Simulation summary

Ta vacancy (V_Ta) in amorphous TaB2 (unweighted average over sites) was studied in PBEsol on r²SCAN geometries (remark: not checked against measurements; a learned potential made the glass; sites were chosen for an easy hop of the host's atom), where its energy of formation with respect to bulk Ta equals 2.77 eV.
Within binary-encounter-Bethe (BEB) theory on Hartree-Fock orbitals with an ωB97M-V threshold, gaseous GeHMe2Cl (name: chlorodimethylgermane) (remark: not checked against measurements) is found to have an electron-impact total ionization cross section (TICS) at 100 eV of 12.0 Å², an electron-impact total ionization cross section (TICS) at 200 eV of 9.25 Å², an electron-impact total ionization cross section (TICS) at 500 eV of 5.28 Å² and an electron-impact total ionization cross section (TICS) at 1000 eV of 3.17 Å².
An In atom (bonded to 5 O at 2.10 to 2.14 Å) in low-density amorphous InGaZnO4 (5.24 g/cm³) (no defects, quench #7) was studied in r²SCAN with semicore states (remark: such values missed their lab check, which had only other elements; a learned potential made the glass), where its ¹¹⁵In C_Q equals 196 MHz.
The etch step (*O)SiF3 + COF2(g) → *OCOF + SiF4(g) (COF2 breaking the last Si-O back bond; once the site has reacted with 2 HF) on α-cristobalite SiO2(101) with a surface fluorine density of 4.9 nm⁻² (lateral cell size: 1.63 nm²) was studied in r²SCAN+rVV10, where its barrier ZPE correction (referenced to the adsorbed initial state) equals 0.00 eV, its ZPE correction to ETS (referenced to the separated reactants) equals 0.03 eV, its change in zero-point energy upon adsorption, before reaction equals 0.03 eV and its change in zero-point energy from isolated reactants to isolated products equals 0.00 eV.
Within r²SCAN with semicore states, an O atom (bonded to 2 In and 2 Zn at 1.99 to 2.20 Å) in amorphous In-Ga-Zn-O (In:Ga:Zn = 5:1:6) (no defects, quench #1) (remark: such values missed their lab check; a learned potential made the glass; the sign means little, as η is near 1) is found to have a ¹⁷O NMR quadrupolar coupling parameter C_Q of 2.31 MHz.
Interstitial Li in wurtzite AlN [P63mc] was studied in DD-RSH-CAM + a hydrogenic model with r²SCAN's band mass (remark: a lower state may be missing; this method missed its lab check), where its (+1/0) thermodynamic transition level above the valence band edge equals 6.33 eV and its donor ionization energy (+1/0) equals 0.06 eV.
SiMe3(OMe) adsorbed on a free monolayer of MoS2 (adsorbed without dissociation, 0.72/nm²) was studied in RPBE-D3//r²SCAN+rVV10 (remark: not checked against measurements), where its E_ads (negative for stable adsorption) equals -0.50 eV.
the surface reaction CH2CHCH2_ads → CH2CHCH_ads + H_ads on single-crystal Co(0001) was studied in rev-vdW-DF2, where its C–H distance in the transition state, breaking bond equals 1.69 Å, its magnitude of the TS imaginary frequency with the slab atoms held fixed equals 781 cm-1, its Q_ads^TS (Bader, net) equals -0.67 e and its zero-point energy correction to the forward activation energy equals -0.14 eV.
Within RPBE//rev-vdW-DF2, RhCl(CO)2* dissociation into RhCl(CO)* and CO* on Si-precovered Rh(111) (9.9 Si/nm²) (periodic surface cell of 1.01 square nanometres) is found to have a transition-state level on the energy profile, with the gas-phase reactant as zero of -1.60 eV and a coverage-induced shift of the transition-state energy from its clean-surface value, both relative to the gas phase of 0.06 eV.
Within r²SCAN-D4//ωB97X-D3(BJ), the gas-phase DI process e⁻ + Rh(CO)2(NO) → 2e⁻ + Rh(CO)(NO)⁺ + CO (remark: not checked against measurements; the double hybrid and the other functionals disagree) is found to have a 0 K thermochemical threshold energy of 9.86 eV.
an O vacancy holding two H in amorphous In-Ga oxide (In:Ga = 2:1) (mean over sites) was studied in HSE06 + transition-state theory with r²SCAN prefactors (remark: a learned potential made the glass; not checked against measurements; in r2SCAN it would probably ionise first at most sites), where its log10 of the hop rate (s⁻¹) for the lowest-barrier H jump between metal atoms, charge state 0, 100 °C equals 0.9, its log10 of the hop rate (s⁻¹) for the lowest-barrier H jump between metal atoms, charge state 0, 250 °C equals 4.4 and its log10 of the hop rate (s⁻¹) for the lowest-barrier H jump between metal atoms, charge state 0, 400 °C equals 6.4.
Within r²SCAN+rVV10, SF6 on Si(110) terminated by one H atom per surface Si atom (adsorbed without dissociation, 0.80/nm²) (remark: not checked against measurements) is found to have an E_ads (negative for stable adsorption) of -0.18 eV.